compound	space group	case	functional	result
SrPd2Sb	R-3m	-	LDA+SOC	mean density of states in a window of roughly ±0.2 eV centred on EF 0.468 states/eV per atom; average vF 5.793 10⁵ m/s
BaNiGa	P-6m2	-	r²SCAN+rVV10	mean density of states in a window of roughly ±0.2 eV centred on EF 0.985 states/eV per atom; average vF 3.426 10⁵ m/s
ordered Ta0.5Nb0.5Ru2Pt	I4/mmm	-	HISS	mean density of states in a window of roughly ±0.2 eV centred on EF 0.392 states/eV per atom
WRh	Pmma	-	DFT-HSE06	mean density of states in a window of roughly ±0.2 eV centred on EF 0.592 states/eV per atom; average vF 5.957 10⁵ m/s
Y3AlN	Pm-3m	(111) in-plane biaxial strain of +0.8%	BLYP	mean density of states in a window of roughly ±0.2 eV centred on EF 0.431 states/eV per atom; strain energy per atom 1.609 meV/atom; half-trace of the in-plane stress tensor (compression negative) 1.355 GPa
MgTa2C	R-3m	-	r²SCAN+SOC	mean density of states in a window of roughly ±0.2 eV centred on EF 0.362 states/eV per atom; average vF 2.743 10⁵ m/s
ScNiSi	P-62m	-	DFT-r2SCAN	mean density of states in a window of roughly ±0.2 eV centred on EF 0.347 states/eV per atom
In4AlN2As3	R3m	-	HISS	mean density of states in a window of roughly ±0.2 eV centred on EF 0.066 states/eV per atom